First-principles data

WMoSe4 in Pmma, sheet, 3 layers | PBE+D3(BJ) | mean distance to the nearest neighbour 2.532 Å | height between the outermost atoms 16.16 Å | mean spacing of the layers 6.399 Å
PbSnSSe in R3m, (11-20) facet, thickness t = 8.4 Å | HSE | calculated band gap 1.4 eV
magnesium oxide in Fm-3m, neutral O interstitial (O_i), 54-atom supercell | DFT-LDA | calculated widest gap near the Fermi level 4.368 eV | calculated gap between filled and empty levels 4.368 eV; vs measured: undoped MgO (cubic, Fm-3m): band gap 7.5 eV
FeCo3, (001) film, about 8 Å thick ({111} on the underlying cubic axes) | rSCAN | net moment 2.0 μB/atom